Computed values

compound & symmetry & case & functional & calculated E_gap [eV] \\
\hline
Sr4GaBi & C2/c & (110) surface, 15.1 Å film & HSE12 & 0.00 \\
Ag4 Al3 & R3m & - & HSE & 0.00 \\